GGA-PBEsol predicts that MgYAlPb2 intermetallic (space group P3m1) has a bulk modulus of 52 GPa.
MACE-MPA-0 (machine-learned potential) gives SrCuRuGe2 (strontium copper ruthenium germanide) (space group I-4m2) a bulk modulus of 65 GPa.
PET-OMAD-S (machine-learned potential) predicts that MgZn3STeSe2 (space group Pmm2) has a bulk modulus of 56 GPa.
PET-OMAD-S (machine-learned potential) predicts that NbIrAl2 (space group P4/mmm) has a bulk modulus of 178 GPa.
SevenNet-0 (machine-learned potential) predicts that BaSr3Cu2O4Se2 (space group I4mm) has a bulk modulus of 66 GPa.
PET-OMat-S (machine-learned potential) gives CrAg3S4 (chromium silver sulfide) (space group P-43m) a bulk modulus of 22 GPa.
GGA-PBEsol predicts that CdZn3S3Te (space group P3m1) has a bulk modulus of 63 GPa.
HSE06 hybrid DFT gives MgZrZn intermetallic (space group P4/nmm) a bulk modulus of 65 GPa.
GGA-PBEsol gives CaSrGaSi (space group Amm2) a bulk modulus of 43 GPa.
GGA-PBEsol predicts that CsRb3Na2P2 (cesium rubidium sodium phosphide) (space group P3m1) has a bulk modulus of 14 GPa.
PET-OMat-S (machine-learned potential) predicts that Nb2WZn intermetallic (space group P4/mmm) has a bulk modulus of 172 GPa.
PET-OMat-S (machine-learned potential) gives Fe6PbSi (iron lead silicide) (space group P4/mmm) a bulk modulus of 114 GPa.
MACE-MPA-0 (machine-learned potential) predicts that MgZrSiO5 (space group Cc) has a bulk modulus of 107 GPa.
PET-OMAD-S (machine-learned potential) gives Sc3Ir2Cu intermetallic (space group P4/mmm) a bulk modulus of 129 GPa.
GGA-PBEsol gives In3Al4P7 (indium aluminum phosphide) (space group R3m) a bulk modulus of 77 GPa.
GGA-PBEsol gives TiB (titanium monoboride) (space group Cmcm) a bulk modulus of 218 GPa.